Computed values

compound, space group, theory, calculated E_gap [eV]
Ni3Sc5, P4/ncc, r2SCAN, 0.00
cubic lutetium digermanate, -, HSE06, 5.39
TlO2H, Cmc21, r2SCAN+rVV10, 0.59
Sb8O9, R3m, G0W0 with spin-orbit coupling, 3.00
Zn2NiMg2Ge, C2/m, HSE06, 0.00
WY6O12, R-3, DD-r2SCANH with spin-orbit coupling, 5.37
NbCu2KS4, Ama2, HSE06, 2.73
Hf2AlTlO7, Cmcm, r2SCAN+rVV10, 0.90
Hg4Mg11GeTe16, P1, HSEsol, 1.66
Cs2Ga2O(BO3)2, P-31c, HSE06, 5.57
WONH, P3m1, HSE06, 2.15
SnCs2S3, C2/m, r2SCAN+rVV10, 2.83
Ag2CaSiSe4, I222, HSE06, 0.80
ZnCuCsTe2, I-4m2, HSE06, 1.76
ScLa3O6, R-3, HSE06, 5.63
Be3HgTe4, I-42m, HSE06, 1.93
Al4Ga2AuCu5O12, P2/m, HSE06, 2.90
Ba5P3, Pnma, HSE06, 0.00
Ga3InSb2As2, P21, HSE06, 0.82
Zr3SbO8, P1, G0W0 with spin-orbit coupling, 3.58
TaHf2LaC2N2, R-3m, r2SCAN, 0.00
Ba4Zr3TiO12, I4mm, HSE06, 4.19
ZnN2H4, I-42d, HSE06, 3.82
CsSiB2, I4/mmm, HSE06, 0.70
caesium germanium bromide, P212121, HSE06+D3, 3.69
Ag2SiTe3, Cc, r2SCAN, 0.61
Na3Y4AgSe2S6, R-3m, r2SCAN, 2.22
CaCdO4, P21/c, HSE06, 3.96
Mg3BaLiK2CsF12, Cmcm, HSE06, 7.32
Ta5NbIr4Pt2Al4Sb2, C222, HSE06, 0.68
Ta3Co3GaSiAs, P212121, HSE06, 0.00
ReScMgN4, Cmcm, r2SCAN, 1.55